{"formula": "gamma-TiAl", "case": "neutral Vac_Ti, 32-atom host supercell", "xc": "DFT (PBE)", "density of states within about 0.4 eV of the Fermi level [states/eV per atom]": 0.915}
{"formula": "Ga₂NAs", "sg": "P3m1, No. 156", "case": "Ge_As (site 1 of 4), 25% Ge doping", "xc": "vdW-DF2", "density of states within about 0.4 eV of the Fermi level [states/eV per atom]": 0.147}